Computed values

LiTaO$_{3}$ (space group R3c), LiNbO$_{3}$-type phase, compressed in the [0001] direction under uniaxial stress conditions
functional: RPBE
remark: past the first instability in r2SCAN
true stress in compression at 14% strain: 29.8 GPa
true stress in compression at 16% strain: 34.6 GPa
true stress in compression at 18% strain: 39.3 GPa
true stress in compression at 20% strain: 44.1 GPa
true stress in compression at 22% strain: 48.4 GPa
true stress in compression at 24% strain: 52.9 GPa

WSi$_{2}$ (space group I4/mmm), C11b structure, uniaxial compression along [100], all other stress components relaxed
functional: RPBE
remark: past the first instability in r2SCAN
true stress in compression at 12% strain: 46.4 GPa
true stress in compression at 13.4% strain: 49.9 GPa
true stress in compression at 13.7% strain: 50.2 GPa
true stress in compression at 14% strain: 50.1 GPa
true stress in compression at 14.5% strain: 48.5 GPa
true stress in compression at 15% strain: 15.9 GPa

W (space group Im$\bar{3}$m), compressed along the [100] axis, cell otherwise free to relax
functional: RPBE
true stress in compression at 0.8% strain: 3.33 GPa
true stress in compression at 2% strain: 8.46 GPa
true stress in compression at 4% strain: 17.5 GPa
true stress in compression at 6% strain: 27.0 GPa
true stress in compression at 8% strain: 36.7 GPa
true stress in compression at 10% strain: 43.9 GPa

NiSi (space group Pnma), MnP-type structure, axes b < a < c, in compression along [001], other stresses relaxed
functional: PBEsol
remark: not well converged with the k-mesh, so an early peak may not be real
true stress in compression at 8.5% strain: 7.30 GPa
true stress in compression at 9% strain: 7.17 GPa
true stress in compression at 10% strain: 7.52 GPa
true stress in compression at 12% strain: 9.00 GPa

NiAl (space group Pm$\bar{3}$m), compressed along the [100] axis, cell otherwise free to relax
functional: RPBE
remark: past the first instability in r2SCAN
true stress in compression at 24% strain: 113.7 GPa
true stress in compression at 26% strain: 138.3 GPa
true stress in compression at 28% strain: 163.0 GPa
true stress in compression at 30% strain: 189.1 GPa

LiNbO$_{3}$ (space group R3c), LiNbO$_{3}$-type phase, compressed in the [0001] direction under uniaxial stress conditions
functional: r2SCAN
true stress in compression at 12% strain: 25.4 GPa
true stress in compression at 14% strain: 29.8 GPa
true stress in compression at 16% strain: 34.2 GPa

CoSi$_{2}$ (space group Fm$\bar{3}$m), fluorite phase, compressive loading parallel to [100], uniaxial stress condition
functional: r2SCAN
remark: past the first instability in r2SCAN
true stress in compression at 14% strain: 44.7 GPa
true stress in compression at 16% strain: 57.1 GPa
true stress in compression at 18% strain: 72.0 GPa
true stress in compression at 20% strain: 89.6 GPa
true stress in compression at 22% strain: 109.4 GPa
true stress in compression at 24% strain: 131.5 GPa

Mo (space group Im$\bar{3}$m), compressed along the [100] axis, cell otherwise free to relax
functional: RPBE
true stress in compression at 10.7% strain: 36.7 GPa
true stress in compression at 12% strain: 35.7 GPa
true stress in compression at 14% strain: 30.3 GPa

SiO2 (space group P3121), α-quartz structure, in compression along [0001], other stresses relaxed
functional: RPBE
remark: the structure may change to another form before the highest stress; past the first instability in r2SCAN
true stress in compression at 23% strain: 14.6 GPa
true stress in compression at 24% strain: 14.6 GPa
true stress in compression at 26% strain: 15.0 GPa
true stress in compression at 28% strain: 15.4 GPa
true stress in compression at 30% strain: 15.7 GPa

Ta (space group Im-3m), in compression along [110], other stresses relaxed
functional: PBEsol
true stress in compression at 0.8% strain: 1.54 GPa
true stress in compression at 2% strain: 3.73 GPa
true stress in compression at 4% strain: 7.21 GPa
true stress in compression at 6% strain: 9.42 GPa
true stress in compression at 8% strain: 11.8 GPa
true stress in compression at 10% strain: 13.9 GPa

Ru (space group P63/mmc), in compression along [2-1-10], other stresses relaxed
functional: PBEsol
true stress in compression at 12% strain: 101.4 GPa

Ir (space group Fm-3m), in compression along [110], other stresses relaxed
functional: RPBE
remark: past the first instability in r2SCAN
true stress in compression at 30% strain: 487.0 GPa